Calculated properties

With r²SCAN+rVV10//rev-vdW-DF2, we obtain for MoO(CH2CHCH2) adsorbed on Mo(110) with an O precoverage of 10.7 nm⁻² (1.12 nm² cell) (remark: the same calculation in rev-vdW-DF2 missed its lab check on clean surfaces; the layer rearranges into a higher form than its reference, and a lower one may exist; the layer has a lower arrangement that the search missed) a ΔEf [Mo(s), CH4(g), H2O(g), H2(g) reference] of 2.35 eV and an E_ads − E_ads(clean surface), positive if weaker of 1.84 eV.
With r²SCAN+rVV10//rev-vdW-DF2, we obtain for the H adatom on Al/Ni-terminated NiAl(110) at an initial Cl coverage of 7.5 nm⁻² (0.94 nm² cell) (remark: the same calculation in rev-vdW-DF2 missed its lab check on clean surfaces) a formation energy with H2(g) as the reference state of -0.45 eV and an E_ads − E_ads(clean surface), positive if weaker of 0.00 eV.
Calculations on Ta(HN(CH3)2)(N(CH3)2)4(NH) adsorbed on N-terminated ε-TaN(10-11) with r²SCAN+rVV10//rev-vdW-DF2 (remark: the same calculation in rev-vdW-DF2 missed its lab check) yield a ΔEf [Ta(s), CH4(g), NH3(g), H2(g) reference] of 5.68 eV.
With RPBE//rev-vdW-DF2, we obtain for PO* on Al-terminated Al3Ta(110) (remark: the same calculation in rev-vdW-DF2 missed its lab check) a formation energy relative to H2O(g), PH3(g) and H2(g) of -0.39 eV.
With HSE06 hybrid DFT, we obtain for a-InGaZnO4:O_i (at a site where it rests at charge 0 as a peroxide ion, with O bonded to Zn at 1.94 Å, In at 2.19 Å, and O bonded to In at 2.16 Å, In at 2.20 Å, In at 2.30 Å, Fermi level at the conduction band minimum, against ½O2) (remark: a learned potential made the glass; not checked against measurements, and a related check on crystals missed; one site in one model) a formation energy in charge state 0 of 0.75 eV and a formation energy in charge state -2 of -0.70 eV.
With rev-vdW-DF2, we obtain for Ru(CO)3 adsorbed on Al-terminated RuAl(100) (remark: this method missed its lab check) a ΔEf [Ru(s), CH4(g), H2O(g), H2(g) reference] of 3.38 eV.
Calculations on atomic P adsorbed on Si-terminated C54-TiSi2(111) with RPBE//rev-vdW-DF2 (remark: the same calculation in rev-vdW-DF2 missed its lab check) yield a formation energy with PH3(g) and H2(g) as reference states of -0.46 eV.
With HSE06 hybrid DFT, we obtain for a near-interface Si vacancy in Si4O5N2/Si(001) (0.6 Å into the Si from interface 2, at a site bonded to 2 O + 2 Si, Fermi level at the VBM of Si, against Si) (remark: one site in one model; the defect moves or rebonds away from this site; includes a wider rearrangement of the stack; probably a metastable form; not checked against measurements) a defect formation energy in charge state -1 of 4.24 eV.
Calculations on an N vacancy near the interface of Si3N4 on the polar faces of Al0.25Ga0.75N (5.3 Å into the amorphous Si3N4 from interface 2, the N face, (000-1), of Al0.25Ga0.75N against Si3N4, at a site bonded to 3 Si, Fermi level at the VBM of Al0.25Ga0.75N, against N2 molecules) with HISS (remark: one site in one model; a lower state of another sort isn't counted; not checked against measurements) yield a defect formation energy in charge state 0 of 3.27 eV.
With RPBE//rev-vdW-DF2, we obtain for CH2CC adsorbed on the Co (0001) facet (remark: the same calculation in rev-vdW-DF2 missed its lab check) a formation energy with CH4(g) and H2(g) as reference states of 4.74 eV.
Calculations on NH on Al/Sc-terminated Al3Sc(111) with RPBE//rev-vdW-DF2 (remark: the same calculation in rev-vdW-DF2 missed its lab check) yield a formation energy with NH3(g) and H2(g) as reference states of -0.71 eV.
Calculations on Ti(NH2)CpCl2 adsorbed on N/Ti-terminated TiN(100) with RPBE//rev-vdW-DF2 (remark: the same calculation in rev-vdW-DF2 missed its lab check) yield a formation energy (reference states: Ti(s), CH4(g), HCl(g), NH3(g), H2(g)) of 2.25 eV.
Calculations on SiFI2 adsorption on Ni-terminated δ-Ni2Si(100), axes ordered b < a < c with RPBE//rev-vdW-DF2 (remark: the same calculation in rev-vdW-DF2 missed its lab check; some starts fell apart, so it may be short-lived) yield a formation energy referenced to gas-phase HF, SiH4, HI and H2 of -3.73 eV.
Calculations on a-In-Ga-O (In:Ga = 1:2) containing an O_i defect (at a site where it rests at charge 0 as a peroxide ion, with O bonded to Ga at 1.90 Å, Ga at 1.97 Å, and O bonded to In at 2.15 Å, In at 2.26 Å, Fermi level at the conduction band minimum, against ½O2) with HISS (remark: a learned potential made the glass; not checked against measurements, and a related check on crystals missed; a single hole may be bound too weakly; one site in one model) yield a formation energy in charge state -1 of -0.07 eV.
Calculations on BN adsorbed on an aluminum-terminated γ-TiAl(110) slab with RPBE//rev-vdW-DF2 (remark: the same calculation in rev-vdW-DF2 missed its lab check) yield a formation energy relative to BH3(g), NH3(g) and H2(g) of -0.83 eV.
Calculations on interstitial H near the interface of HfO2/SiO2 on Si(110) (2.7 Å into the amorphous SiO2 from interface 3, the second interface of SiO2 with HfO2, bonded to 1 O at charge +1, bonded to 1 Hf at charge -1, Fermi level at the VBM of Si, against H2 molecules) with r2SCAN meta-GGA (remark: one site in one model; not checked against measurements) yield a defect formation energy in charge state 0 of 2.25 eV.